Computed values

GGA-PBEsol gives a (11-20)-oriented surface of Zn2SrAsSb [P3m1, #156] (8.7 Å slab) an electron affinity of 3.14 eV.
DFT-LDA predicts that the neutral Ge_Si defect (next to 3 C) in Si5C4Ge [Cm, #8] (relative to the pure elements, supercell of 30 atoms) (remark: doubtful: it includes the strain energy of another functional's geometry) has an E_form of 0.94 eV.
GGA-PBE predicts that a (010)-oriented surface of VNbO5 [Cm, #8] (3.7 Å slab) (remark: doubtful: it includes the strain energy of another functional's geometry) has a surface energy σ of 0.47 J/m2.
optB86b-vdW predicts that Sn3Si3Ge2 [P1, #1] (remark: doubtful: it includes the strain energy of another functional's geometry) has a formation energy from the elements of 0.23 eV per atom.
r2SCAN meta-GGA gives a (110)-oriented surface of zinc-blende InSb [F-43m, #216] (13.9 Å slab) a surface energy σ of 0.44 J/m2.
MACE-MPA-0 (machine-learned potential) gives B6N3As2P [P31m, #157] a cell volume per atom of 9.7 Å3/atom.
MACE-MPA-0 (machine-learned potential) gives a (110)-oriented surface of CuGa2 [Fm-3m, #225] (4.1 Å slab) a surface energy σ of 0.74 J/m2.
GGA-PBEsol gives Ti3Co2PdGe3 [Amm2] a net magnetic moment μ of 0.07 Bohr magnetons per atom.
SevenNet-0 (machine-learned potential) predicts that a (100)-oriented surface of TiHfN [Cmmm, #65] (10.4 Å slab) has a surface energy σ of 1.75 J/m2.
PET-OMat-S (machine-learned potential) gives a sheet of ZrPtSe4 [P2/m] (1 layer) (remark: doubtful: it includes the strain energy of another functional's geometry) a formation energy from the elements of -0.78 eV per atom.
GGA-PBE gives the B_C defect (site 1 of 2) in epsilon-W2C (sublattice concentration 1/9) a substitutional energy of -0.03 eV.
DFT-LDA predicts that the neutral V_Si defect (site 1 of 2) in ZrSi5N8 [I-4, #82] (relative to the pure elements, supercell of 28 atoms) (remark: doubtful: it includes the strain energy of another functional's geometry) has an E_form of 8.08 eV.
GGA-PBEsol gives a (100)-oriented surface of tetragonal Nb4N3 (10.9 Å slab) an average DOS within approximately ±0.2 eV of the Fermi level of 0.463 states/eV per atom.
When TiO2 (I41/amd) is measured, the formation enthalpy is -939.7 kJ/mol (anatase, 298 K). DFT-LDA predicts that anatase (TiO2) has a formation energy from the elements of -3.46 eV per atom.
GGA-PBEsol gives Pb2Cs2Br3Cl3 [Fmmm, #69] a density of 4.509 g/cm3, a ⟨dNN⟩ of 3.084 angstrom, a cell parameter a of 11.19 angstrom, a lattice parameter b of 11.48 angstrom, a lattice parameter c of 11.76 angstrom and an average distance d_avg from Br to the 2 nearest atoms of 2.939 angstrom.
GGA-PBEsol predicts that the (11-20) surface of Ga5As4Sb [R3m] (8.3 Å film) has a theoretical minimum vertical band gap of 1.114 eV.
PET-OMat-S (machine-learned potential) gives the (101) surface of MnFe [P4/mmm] (5.9 Å film) a surface energy σ of 2.52 J/m2.
DFT-LDA predicts that Ni2HfSi2 [I4/mmm, #139] has an average DOS within approximately ±0.4 eV of the Fermi level of 0.540 states/eV per atom.
GGA-PBEsol predicts that the neutral Ti_Ta defect in NbTaTiC3 [I4mm, #107] (calculated in a cell of 30 atoms) has an average DOS within approximately ±0.4 eV of the Fermi level of 0.320 states/eV per atom.
HSE06@PBE predicts that the neutral Se_S defect in Zn3SSe2 [P3m1, #156] (calculated in a cell of 24 atoms) has a theoretical max. energy gap near EF of 2.300 eV and a theoretical energy gap between occupied and unoccupied states of 2.300 eV.
r2SCAN meta-GGA predicts that Al4As3Sb [Pmm2, #25] has a formation energy from the elements of -0.51 eV per atom.
r2SCAN meta-GGA gives AgCu2Sn [Cmcm] a cell volume per atom of 15.7 Å3/atom.
GGA-PBEsol predicts that ZrHfGe2O8 [P2, #3] has a θD from elastic constants of 428.4 K.
GGA-PBE gives a slab model of the (100) surface of Al6Co (~9 Å thick ({310} of the parent cubic lattice), outermost Al replaced by Ru) (remark: doubtful) an average DOS within approximately ±0.2 eV of the Fermi level of 0.477 states/eV per atom.
revPBE gives the neutral Si_W defect in α-WSi2 (calculated in a cell of 27 atoms) an average DOS within approximately ±0.4 eV of the Fermi level of 0.223 states/eV per atom.
optB88-vdW predicts that Bi substituting for Se (site 2 of 3) in NbWSSe3 [P3m1] (16.7% Bi) (remark: doubtful) has an average DOS within approximately ±0.4 eV of the Fermi level of 0.550 states/eV per atom.
GGA-PBE gives a (10-10)-oriented surface of Nb2CN [R-3m, #166] (4.5 Å slab) (remark: doubtful: it includes the strain energy of another functional's geometry) a surface energy σ of 2.78 J/m2.
r2SCAN meta-GGA gives the (010) surface of WSiC2 [Pmn21] (6.6 Å film) a WF of 4.71 eV.
BLYP gives a (100)-oriented surface of Ru5Si3 [Pbam, #55] (13.0 Å slab) an average DOS within approximately ±0.2 eV of the Fermi level of 0.828 states/eV per atom.
GGA-PBE predicts that Zr2Nb2HfN5 [Cm, #8] (remark: doubtful: the cell and its end members may not have kept one structure) has an E_mix (ref. Hf3Zr2N5 and Nb3Zr2N5, both C2/m) of -11.29 meV atom⁻¹.
GGA-PBE gives the neutral V_Ta defect (site 1 of 2) in NbTa3C4 [Cmmm, #65] (calculated in a cell of 32 atoms) an average outward displacement of the defect's nearest neighbors of 0.034 angstrom and a largest displacement of a host atom of 0.086 angstrom.
DFT-LDA gives a slab model of the (100) surface of AlGaInAs3 (film thickness ca. 8 Å, Miller indices {100} in the underlying tetragonal lattice, P substitution at the outermost As positions) a theoretical minimum vertical band gap of 1.190 eV.